First-principles data

[r²SCAN] Na2SO4·H2O (P21): high-frequency dielectric constant ε∞ = 1.97, lowest Γ-point optical vibrational wavenumber = -36 1/cm, maximum phonon frequency ω_max at Γ (with NAC) = 3684 1/cm
[r²SCAN] BeRhLiGe (F-43m): formation enthalpy = -0.39 eV per atom
[r²SCAN] RhYH4 (C2/m): formation enthalpy = -0.52 eV per atom
[linear response in PBEsol] Al2Co (Fm-3m): electron-phonon coupling strength = 0.37
[r2SCAN+rVV10] ScO2H (R3m): crystallographic density Dx = 3.11 g cm⁻³, signed distance to the hull of all other phases (positive above) = 45 meV atom⁻¹, cohesive energy = 5.88 eV per atom [experiment: ScO2H (orthorhombic, Cmcm): density = 3.02 g/cm³]
[r²SCAN] ZrCuTlS3 (Cmcm) (remark: or more): effective hole mass mh* along the direction of largest mass = 50 mₑ
[r2SCAN, for the best-conducting or the mean polarisation] Pt5InP (P4/mmm), wavelength: 633, thickness: 10: lowest plasmon excitation energy (polarization-averaged or polarized along the best-conducting direction) = 17.41 eV
[r²SCAN] ZnBa2TeO6 (Fm-3m): crystallographic density Dx = 6.92 g cm⁻³, signed distance to the hull of all other phases (positive above) = -42 meV atom⁻¹, cohesive energy = 4.69 eV per atom
[optB86b-vdW] PbSiP (P-3m1): formation enthalpy = -0.07 eV per atom
[r2SCAN, of the electrons alone, at long wavelengths] orthorhombic Sb2S3: index of refraction (n) = 3.155, optical birefringence = 0.946 [experiment: refractive index = 4.49 (stibnite, single crystal, at 589 nm, smaller of two measured principal indices), size of the birefringence = 0.22 (stibnite, single crystal, at 656 nm, difference of two measured principal indices)]
[r2SCAN+rVV10] Ge2I3Br (R-3m): cell volume per atom = 34.4 Å³ per atom
[r2SCAN+rVV10] Bi2Sn2RbCs (P-6m2): cell volume per atom = 41.1 Å³ per atom